First-principles data

HSE predicts that L21 SnMnCu₂ (up-up-down-down magnetic structure) has a calculated electronic band gap of 0.00 eV.
HSE gives HfAu4Hg (C2/m) an E_form of -0.29 eV per atom.
OFR2 gives Ta₃Hf₃Si₄ (Amm2) (uniaxial strain ∥ [100]: -1%) a DOS near EF (about ±0.2 eV) of 0.296 states/eV per atom.
PET-OMAD-S (machine-learned potential) predicts that ordered Cd₀.₂Hg₀.₄Zn₀.₄S (R3m) has an atomic volume of 22.7 Å3/atom.